When Sr2CoWS6 (Fm-3m) (P = 4 GPa) is calculated with DFT-PBE, the magnetization M is 0.11 μB/atom.

When Ta6RuCo6Ga16 (Fm-3m) is calculated with DFT-PBE, the magnetization M is 0.00 μB/atom.